[r2SCAN] PdRhSe2S2 (Pca21): shear elastic modulus = 22 GPa, Young's modulus of elasticity = 58 GPa
[PBEsol] Pt4BeGe2Si (P21): shear elastic modulus = 72 GPa, Young's modulus of elasticity = 192 GPa
[r2SCAN] Na4Bi3TaO12 (R-3): shear elastic modulus = 34 GPa, Young's modulus of elasticity = 88 GPa
[r2SCAN] LiSr2IrO6 (P1): shear elastic modulus = 34 GPa, Young's modulus of elasticity = 89 GPa